First-principles data

AgCaF₄ (I4/mcm) by GGA-PBEsol (remark: without LO-TO splitting) => maximum zone-center phonon frequency (no LO-TO splitting) 433 cm⁻¹